formula	system	method	remark	energy difference from the polar Pca2_1 film, E − E_film(Pca2_1) [meV per formula unit]
monoclinic P21/c Hf0.5Zr0.5O2 doped with 6.25% Ti on the cation sites	clamped to the polar phase's (001) plane at +2% biaxial strain, in its own lowest orientation, one quasi-random Hf15Zr15Ti2O64 cell	LDA	not checked against measurements	-77.8